First-principles data

Within DFT-r2SCAN, Hf6FeZn5 [Immm] is found to have an energy of formation of -0.21 eV per atom.